First-principles data

[r2SCAN+rVV10] scheelite-type CaWO4(001)/Ir(001) interface: spacing = 1.87 Å
[r2SCAN+rVV10] TiSi2(010) (C49 type)/Ta(110) interface: spacing = 1.91 Å
[r2SCAN+rVV10] zircon-type YVO4(110)/In(101) interface: spacing = 2.44 Å
[r2SCAN+rVV10] fluorite-type ThO2(111)/Ba(110) interface: spacing = 2.64 Å
[r2SCAN+rVV10] fluorite-type CoSi2(111)/W(110) interface: spacing = 1.96 Å
[r2SCAN+rVV10] rhombohedral trifluoride-type AlF3(11−20)/W(110) interface: spacing = 2.04 Å
[r2SCAN+rVV10] β-YF3-type YF3(111)/AgMg(110) interface: spacing = 1.74 Å
[r2SCAN+rVV10] wurtzite-type GaN(10−10)/TiN(001) interface: spacing = 2.25 Å
[r2SCAN+rVV10] Ti-ended 211 MAX-type Ti2AlC(0001)/Al(001) interface: spacing = 2.24 Å
[r2SCAN+rVV10] spinel-type MgGa2O4(001)/Mo(110) interface: spacing = 1.83 Å
[r2SCAN+rVV10] Rh(111) on BaWO4(001) (scheelite structure): spacing = 2.13 Å
[r2SCAN+rVV10] TiO2(101) (anatase type)/Pb(001) interface: spacing = 2.46 Å
[r2SCAN+rVV10] rhombohedral perovskite-type LaAlO3(11−20)/Au(111) interface: spacing = 2.24 Å
[r2SCAN+rVV10] Pt(111) on GeO2(110) (rutile structure): spacing = 2.15 Å
[r2SCAN+rVV10] rock salt-type LiF(001)/Li(110) interface: spacing = 2.19 Å
[r2SCAN+rVV10] rock salt-type SrO(110)/Pt(111) interface: spacing = 2.35 Å
[r2SCAN+rVV10] CuZn(110) on Y2Si2O7(110) (thortveitite structure): spacing = 2.38 Å
[r2SCAN+rVV10] SrO-ended cubic perovskite-type SrTiO3(001)/Mo(110) interface: spacing = 2.39 Å
[r2SCAN+rVV10] β-YF3-type YF3(001)/Cr(110) interface: spacing = 1.57 Å
[r2SCAN+rVV10] TiN(001) on Si2N2O(010) (sinoite structure): spacing = 2.07 Å
[r2SCAN+rVV10] K(110) on BaF2(111) (fluorite structure): spacing = 2.66 Å
[r2SCAN+rVV10] TiO2-ended cubic perovskite-type BaTiO3(001)/Sn(100) interface: spacing = 2.34 Å
[r2SCAN+rVV10] α-MoB-type MoB(110)/Rh(111) interface: spacing = 1.67 Å
[r2SCAN+rVV10] fluorite-type PbF2(111)/Ir(001) interface: spacing = 2.03 Å
[r2SCAN+rVV10] Sn-ended orthorhombic perovskite-type SrSnO3(010)/Pd(001) interface: spacing = 2.05 Å
[r2SCAN+rVV10] Ga2O3(100) (β-gallia type)/W(110) interface: spacing = 1.85 Å
[r2SCAN+rVV10] cubic perovskite-type KMgF3(110)/In(101) interface: spacing = 2.54 Å
[r2SCAN+rVV10] Ca(001) on Mo2C(101) (ζ-Fe2N structure): spacing = 1.82 Å
[r2SCAN+rVV10] HfO2(210) (polar orthorhombic hafnia type)/Hf(0001) interface: spacing = 1.40 Å
[r2SCAN+rVV10] W(110) on LiNbO3(11−20) (lithium niobate structure): spacing = 1.40 Å
[r2SCAN+rVV10] C40-type TaSi2(10−11)/Pt3Sn(111) interface: spacing = 1.61 Å
[r2SCAN+rVV10] rock salt-type NaCl(110)/RuAl(110) interface: spacing = 2.69 Å